Simulation summary

MgZrRhZn in F-43m, #216
functional: r²SCAN
free-carrier plasma frequency: 4.63 eV
√⟨v_F²⟩: 4.71 ×10⁵ m/s
ρλ: 11.0 ×10⁻¹⁶ Ω m²

CaSb3 in P-1
functional: r²SCAN+rVV10
free-carrier plasma frequency: 0.63 eV
√⟨v_F²⟩: 3.14 ×10⁵ m/s
ρλ: 447 ×10⁻¹⁶ Ω m²
smallest principal plasma frequency: 0.38 eV
largest intraband plasma frequency: 0.86 eV
figure of merit ρλ along the optimal transport axis: 269 ×10⁻¹⁶ Ω m²

MgSc2NbN4 in P2/m, #10
functional: r²SCAN
free-carrier plasma frequency: 4.48 eV
√⟨v_F²⟩: 7.35 ×10⁵ m/s
ρλ: 18.3 ×10⁻¹⁶ Ω m²
smallest principal plasma frequency: 3.92 eV
largest intraband plasma frequency: 5.25 eV
figure of merit ρλ along the optimal transport axis: 13.6 ×10⁻¹⁶ Ω m²

Ba3SrZn8 in P3m1, #156
functional: r²SCAN
free-carrier plasma frequency: 3.20 eV
√⟨v_F²⟩: 4.37 ×10⁵ m/s
ρλ: 22.7 ×10⁻¹⁶ Ω m²
smallest principal plasma frequency: 3.00 eV
largest intraband plasma frequency: 3.30 eV
figure of merit ρλ along the optimal transport axis: 21.7 ×10⁻¹⁶ Ω m²

La6ScZn2 in C2/m
functional: r²SCAN
free-carrier plasma frequency: 2.54 eV
√⟨v_F²⟩: 2.61 ×10⁵ m/s
ρλ: 21.4 ×10⁻¹⁶ Ω m²
smallest principal plasma frequency: 2.27 eV
largest intraband plasma frequency: 2.73 eV
figure of merit ρλ along the optimal transport axis: 19.5 ×10⁻¹⁶ Ω m²

Sc2Pt3Si5 in Cmc21, #36
functional: r²SCAN
free-carrier plasma frequency: 1.66 eV
√⟨v_F²⟩: 3.19 ×10⁵ m/s
ρλ: 62.2 ×10⁻¹⁶ Ω m²
smallest principal plasma frequency: 1.12 eV
largest intraband plasma frequency: 1.88 eV
figure of merit ρλ along the optimal transport axis: 47.9 ×10⁻¹⁶ Ω m²

Sc4RuRh3 in I4/mmm, #139
functional: r²SCAN
free-carrier plasma frequency: 4.77 eV
√⟨v_F²⟩: 6.98 ×10⁵ m/s
ρλ: 16.3 ×10⁻¹⁶ Ω m²
smallest principal plasma frequency: 4.66 eV
largest intraband plasma frequency: 4.83 eV
figure of merit ρλ along the optimal transport axis: 15.8 ×10⁻¹⁶ Ω m²

MoFe2 in Fd-3m, #227
functional: r²SCAN
free-carrier plasma frequency: 4.21 eV
√⟨v_F²⟩: 2.89 ×10⁵ m/s
ρλ: 8.89 ×10⁻¹⁶ Ω m²
spin polarization P of the electric current: 25 %

BaGa4 in I4/mmm, #139
functional: r²SCAN
free-carrier plasma frequency: 4.52 eV
√⟨v_F²⟩: 8.09 ×10⁵ m/s
ρλ: 21.1 ×10⁻¹⁶ Ω m²
smallest principal plasma frequency: 3.59 eV
largest intraband plasma frequency: 4.91 eV
figure of merit ρλ along the optimal transport axis: 18.1 ×10⁻¹⁶ Ω m²

Pt3Ga7 in Im-3m, #229
functional: r²SCAN
free-carrier plasma frequency: 4.92 eV
√⟨v_F²⟩: 8.51 ×10⁵ m/s
ρλ: 17.8 ×10⁻¹⁶ Ω m²

La3Pt2Si4 in C2/m, #12
functional: r²SCAN
free-carrier plasma frequency: 2.70 eV
√⟨v_F²⟩: 3.77 ×10⁵ m/s
ρλ: 27.5 ×10⁻¹⁶ Ω m²
smallest principal plasma frequency: 2.04 eV
largest intraband plasma frequency: 3.16 eV
figure of merit ρλ along the optimal transport axis: 21.3 ×10⁻¹⁶ Ω m²

LaHfNi2Si2 in P-3m1, #164
functional: r²SCAN
free-carrier plasma frequency: 3.49 eV
√⟨v_F²⟩: 4.02 ×10⁵ m/s
ρλ: 17.5 ×10⁻¹⁶ Ω m²
smallest principal plasma frequency: 3.45 eV
largest intraband plasma frequency: 3.51 eV
figure of merit ρλ along the optimal transport axis: 16.6 ×10⁻¹⁶ Ω m²

YMgSi in P-62m
functional: r²SCAN
free-carrier plasma frequency: 1.92 eV
√⟨v_F²⟩: 2.84 ×10⁵ m/s
ρλ: 42.7 ×10⁻¹⁶ Ω m²
smallest principal plasma frequency: 1.55 eV
largest intraband plasma frequency: 2.49 eV
figure of merit ρλ along the optimal transport axis: 28.9 ×10⁻¹⁶ Ω m²

SrMg3Zn3 in P63/m, #176
functional: r²SCAN
free-carrier plasma frequency: 4.12 eV
√⟨v_F²⟩: 5.22 ×10⁵ m/s
ρλ: 16.9 ×10⁻¹⁶ Ω m²
smallest principal plasma frequency: 3.99 eV
largest intraband plasma frequency: 4.19 eV
figure of merit ρλ along the optimal transport axis: 16.6 ×10⁻¹⁶ Ω m²

LaAgSn in P63/mmc, #194
functional: r²SCAN
free-carrier plasma frequency: 2.03 eV
√⟨v_F²⟩: 5.00 ×10⁵ m/s
ρλ: 63.8 ×10⁻¹⁶ Ω m²
smallest principal plasma frequency: 1.36 eV
largest intraband plasma frequency: 2.29 eV
figure of merit ρλ along the optimal transport axis: 51.4 ×10⁻¹⁶ Ω m²

PrZnSn in P63/mmc, #194
functional: r²SCAN
free-carrier plasma frequency: 2.12 eV
√⟨v_F²⟩: 4.77 ×10⁵ m/s
ρλ: 55.4 ×10⁻¹⁶ Ω m²
smallest principal plasma frequency: 1.40 eV
largest intraband plasma frequency: 2.40 eV
figure of merit ρλ along the optimal transport axis: 45.1 ×10⁻¹⁶ Ω m²

CaAg3Rh4O12 in Im-3
functional: r²SCAN
free-carrier plasma frequency: 1.10 eV
√⟨v_F²⟩: 1.34 ×10⁵ m/s
ρλ: 56.6 ×10⁻¹⁶ Ω m²
spin polarization P of the electric current: -86 %

Nb6NiGa2 in P-62m, #189
functional: r²SCAN
free-carrier plasma frequency: 2.81 eV
√⟨v_F²⟩: 2.69 ×10⁵ m/s
ρλ: 18.4 ×10⁻¹⁶ Ω m²
smallest principal plasma frequency: 1.92 eV
largest intraband plasma frequency: 4.04 eV
figure of merit ρλ along the optimal transport axis: 9.86 ×10⁻¹⁶ Ω m²

YPd5As2 in Immm, #71
functional: r²SCAN
free-carrier plasma frequency: 3.15 eV
√⟨v_F²⟩: 3.52 ×10⁵ m/s
ρλ: 18.9 ×10⁻¹⁶ Ω m²
smallest principal plasma frequency: 2.90 eV
largest intraband plasma frequency: 3.28 eV
figure of merit ρλ along the optimal transport axis: 16.9 ×10⁻¹⁶ Ω m²

V4Cr2C3S3 in C2/c, #15
functional: r²SCAN
free-carrier plasma frequency: 0.54 eV
√⟨v_F²⟩: 1.22 ×10⁵ m/s
ρλ: 275 ×10⁻¹⁶ Ω m²
smallest principal plasma frequency: 0.50 eV
largest intraband plasma frequency: 0.58 eV
figure of merit ρλ along the optimal transport axis: 243 ×10⁻¹⁶ Ω m²

ScGa6Al2 in P21/c, #14
functional: r²SCAN
free-carrier plasma frequency: 4.94 eV
√⟨v_F²⟩: 7.05 ×10⁵ m/s
ρλ: 15.3 ×10⁻¹⁶ Ω m²
smallest principal plasma frequency: 4.30 eV
largest intraband plasma frequency: 5.34 eV
figure of merit ρλ along the optimal transport axis: 13.2 ×10⁻¹⁶ Ω m²

CaIr4Bi12 in Im-3, #204
functional: r²SCAN+rVV10
free-carrier plasma frequency: 2.12 eV
√⟨v_F²⟩: 4.04 ×10⁵ m/s
ρλ: 53.4 ×10⁻¹⁶ Ω m²

Mg8AgZn2 in C2/m, #12
functional: r²SCAN
free-carrier plasma frequency: 6.10 eV
√⟨v_F²⟩: 9.61 ×10⁵ m/s
ρλ: 13.4 ×10⁻¹⁶ Ω m²
smallest principal plasma frequency: 5.70 eV
largest intraband plasma frequency: 6.57 eV
figure of merit ρλ along the optimal transport axis: 11.8 ×10⁻¹⁶ Ω m²

BaSnSb in P4/nmm
functional: r²SCAN+rVV10
free-carrier plasma frequency: 3.60 eV
√⟨v_F²⟩: 6.57 ×10⁵ m/s
ρλ: 28.2 ×10⁻¹⁶ Ω m²
smallest principal plasma frequency: 2.50 eV
largest intraband plasma frequency: 4.05 eV
figure of merit ρλ along the optimal transport axis: 24.9 ×10⁻¹⁶ Ω m²

Y2Ni15Ir2 in R-3m, #166
functional: r²SCAN
free-carrier plasma frequency: 3.10 eV
√⟨v_F²⟩: 2.28 ×10⁵ m/s
ρλ: 14.7 ×10⁻¹⁶ Ω m²
smallest principal plasma frequency: 2.95 eV
largest intraband plasma frequency: 3.38 eV
figure of merit ρλ along the optimal transport axis: 12.7 ×10⁻¹⁶ Ω m²

LaYAg in I4mm, #107
functional: r²SCAN
free-carrier plasma frequency: 3.65 eV
√⟨v_F²⟩: 4.30 ×10⁵ m/s
ρλ: 16.8 ×10⁻¹⁶ Ω m²
smallest principal plasma frequency: 2.46 eV
largest intraband plasma frequency: 4.12 eV
figure of merit ρλ along the optimal transport axis: 13.4 ×10⁻¹⁶ Ω m²

La5Al2Bi in I4/mcm
functional: r²SCAN
free-carrier plasma frequency: 1.75 eV
√⟨v_F²⟩: 2.11 ×10⁵ m/s
ρλ: 37.5 ×10⁻¹⁶ Ω m²
smallest principal plasma frequency: 1.58 eV
largest intraband plasma frequency: 1.84 eV
figure of merit ρλ along the optimal transport axis: 33.7 ×10⁻¹⁶ Ω m²

NbPd2Au6 in C2/m
functional: r²SCAN
free-carrier plasma frequency: 3.63 eV
√⟨v_F²⟩: 3.69 ×10⁵ m/s
ρλ: 15.5 ×10⁻¹⁶ Ω m²
smallest principal plasma frequency: 3.20 eV
largest intraband plasma frequency: 3.93 eV
figure of merit ρλ along the optimal transport axis: 12.6 ×10⁻¹⁶ Ω m²

Sr2NiAuN in P4/mmm, #123
functional: r²SCAN
free-carrier plasma frequency: 3.31 eV
√⟨v_F²⟩: 4.40 ×10⁵ m/s
ρλ: 21.2 ×10⁻¹⁶ Ω m²
smallest principal plasma frequency: 2.82 eV
largest intraband plasma frequency: 4.13 eV
figure of merit ρλ along the optimal transport axis: 12.6 ×10⁻¹⁶ Ω m²

Ca2Pt2In3Sn in Cm, #8
functional: r²SCAN
free-carrier plasma frequency: 4.60 eV
√⟨v_F²⟩: 7.51 ×10⁵ m/s
ρλ: 18.4 ×10⁻¹⁶ Ω m²
smallest principal plasma frequency: 4.14 eV
largest intraband plasma frequency: 4.98 eV
figure of merit ρλ along the optimal transport axis: 15.8 ×10⁻¹⁶ Ω m²

Mo2IrPd in Pmm2, #25
functional: r²SCAN
free-carrier plasma frequency: 5.46 eV
√⟨v_F²⟩: 5.19 ×10⁵ m/s
ρλ: 9.07 ×10⁻¹⁶ Ω m²
smallest principal plasma frequency: 4.50 eV
largest intraband plasma frequency: 6.52 eV
figure of merit ρλ along the optimal transport axis: 6.70 ×10⁻¹⁶ Ω m²

BaAuZn2Ga in Imm2
functional: r²SCAN
free-carrier plasma frequency: 4.39 eV
√⟨v_F²⟩: 6.11 ×10⁵ m/s
ρλ: 18.0 ×10⁻¹⁶ Ω m²
smallest principal plasma frequency: 4.05 eV
largest intraband plasma frequency: 4.57 eV
figure of merit ρλ along the optimal transport axis: 15.6 ×10⁻¹⁶ Ω m²